At the AM05 level, cubic Ti2Ni [Fd-3m] shows an electronic DOS in a window of about ±0.4 eV centered on the Fermi energy of 1.472 states/eV per atom.
At the BLYP level, iron at a substitutional site (Fe_{Sn}) in diamond cubic tin (doped with 3.12% iron) shows an electronic DOS in a window of about ±0.4 eV centered on the Fermi energy of 0.343 states/eV per atom and a largest local spin magnetic moment μ_spin of 3.052 Bohr magnetons.
According to v2-sregTM, a neutral niobium vacancy (Vac_{Nb}) (site 3 of 3) in trigonal Nb3V2CN4 [P3m1] (cell size N_atoms = 40) has an electronic DOS in a window of about ±0.4 eV centered on the Fermi energy of 0.355 states/eV per atom.
At the PBEsol level, Sn substituting for W (site 2 of 3) in TaW3N4 [Pmm2] (1 in 12) shows an electronic DOS in a window of about ±0.4 eV centered on the Fermi energy of 0.437 states/eV per atom.
At the HSE12s level, rhombohedral Ti3Hf2C2N3 [R-3m] shows an electronic DOS in a window of about ±0.4 eV centered on the Fermi energy of 0.252 states/eV per atom.
At the optPBE-vdW level, the neutral helium interstitial (He_{i}) in orthorhombic Nb14WRh [Cmmm] (cell size N_atoms = 32) shows an electronic DOS in a window of about ±0.4 eV centered on the Fermi energy of 0.972 states/eV per atom.
According to OFR2, a neutral O interstitial in LaCoGeN [P4/nmm] (32-atom cell) has an electronic DOS in a window of about ±0.4 eV centered on the Fermi energy of 0.401 states/eV per atom.
According to PBEsol, arsenic at the phosphorus position (As_{P}) in tetragonal CrNi5P [P4/mmm] (1-in-4 replacement) has an electronic DOS in a window of about ±0.4 eV centered on the Fermi energy of 0.862 states/eV per atom, a spin polarization P close to the Fermi level of 61.21 %, a total spin magnetic moment of the cell of 12.09 Bohr magnetons and a largest local spin magnetic moment μ_spin of 2.289 Bohr magnetons.
At the vdW-DF2 level, rhodium at the copper position (Rh_{Cu}) in trigonal Cu2Al3 [P-3m1] (1-in-18 replacement) shows an electronic DOS in a window of about ±0.4 eV centered on the Fermi energy of 0.267 states/eV per atom.
According to SOGGA, NbPt3 [P21/m] has an electronic DOS in a window of about ±0.4 eV centered on the Fermi energy of 0.523 states/eV per atom.
According to PBEsol, In2SnGeTe4 [P2/m] has an electronic DOS in a window of about ±0.4 eV centered on the Fermi energy of 0.409 states/eV per atom.
According to r2SCAN, gallium at the nickel position (Ga_{Ni}) in D011 nickel trialuminide (1-in-8 replacement) has an electronic DOS in a window of about ±0.4 eV centered on the Fermi energy of 0.250 states/eV per atom.
According to rev-vdW-DF2, Cu substituting for Rh (site 2 of 2) in La8Rh5Ag [I-4] (1 in 10) has an electronic DOS in a window of about ±0.4 eV centered on the Fermi energy of 0.721 states/eV per atom.
At the r2SCAN level, cadmium at the aluminum position (Cd_{Al}) (site 1 of 3) in orthorhombic TiAl2 [Cmmm] (1-in-24 replacement) shows an electronic DOS in a window of about ±0.4 eV centered on the Fermi energy of 0.461 states/eV per atom.
At the MS0 level, silicon at the carbon position (Si_{C}) in hexagonal Zr3C2S [P63/mmc] (1-in-16 replacement) shows an electronic DOS in a window of about ±0.4 eV centered on the Fermi energy of 0.213 states/eV per atom.
At the optB88-vdW level, A15 Cr3Ru [Pm-3n] shows an electronic DOS in a window of about ±0.4 eV centered on the Fermi energy of 1.343 states/eV per atom.